subsurface interstitial H under the stepped Ir(211) surface, the most weakly bound atom of an adsorbed layer of 15.1 H atoms/nm² (11 per cell), with the others left on the surface, most stable site 2.15 to 4.3 Å deep; r²SCAN+rVV10 on rescaled rev-vdW-DF2 geometries (remark: the same calculation in rev-vdW-DF2 missed its lab check on pure metals); energy referenced to hydrogen adsorbed on the surface: 1.57 eV
atomic hydrogen incorporated interstitially just below the Si-terminated (10-12) facet of TaSi2, adsorbate density 9.8 H nm⁻² (10/cell), lowest-energy subsurface position of the weakest-bound atom for depths down to 2.15 Å, remaining adsorbates on the surface; rev-vdW-DF2 (remark: this method missed its lab check on pure metals; metastable, as a structure with another adatom moved lies lower; reference state: metastable, as a structure with another adatom moved lies lower); energy referenced to hydrogen adsorbed on the surface: 0.92 eV
interstitial H atom beneath the Ru(10-11) surface, 1.5 H atoms/nm², lowest-energy site 2.15–4.3 Å below the surface; r²SCAN+rVV10 on rescaled rev-vdW-DF2 geometries (remark: the same calculation in rev-vdW-DF2 missed its lab check on pure metals); energy referenced to hydrogen adsorbed on the surface: 0.99 eV